crystal, symmetry, case, method, remark, result
α-quartz silica, -, "(Zr_Si + F_i) complex, charge 0, spin 1/2, about C1 symmetry, nucleus: F with 1 O at 2.05 Å, 1 Zr at 2.07 Å and 1 Si at 2.34 Å, part of the defect, 2.05 Å from the atom with the most spin", HSE06, -, local spin population from Voronoi analysis 0.218 electrons; spin-up minus spin-down s occupation in the atom's PAW sphere 0.004 electrons; integrated p spin density inside the atomic PAW sphere 0.213 electrons
hexagonal lanthanum oxide, -, "(F_O + Ge_La) complex, charge -1, spin 1/2, on the O site with 4 La at a mean 2.39 Å, about C1 symmetry, nucleus: F with 3 La at 2.45 to 2.50 Å and 2 O at 2.79 to 2.80 Å, part of the defect, 3.21 Å from the atom with the most spin", PBEsol on HSE06 geometries, this charge is never the stable one, local spin population from Voronoi analysis 0.006 electrons
monoclinic zirconia, P21/c, "Y_Zr, charge 0, spin 1/2, about C1 symmetry, nucleus: Y with 7 O at 2.17 to 2.37 Å, part of the defect, 2.37 Å from the atom with the most spin", PBEsol on HSE06 geometries, "a lower, rearranged state exists", local spin population from Voronoi analysis -0.005 electrons
baddeleyite-type hafnium oxide, -, "(Sn_Hf + W_Hf) complex, charge -2, spin 1, about C1 symmetry, nucleus: Sn with 4 O at 2.16 to 2.47 Å, part of the defect, 3.25 Å from the atom with the most spin", PBEsol on HSE06 geometries, -, local spin population from Voronoi analysis 0.006 electrons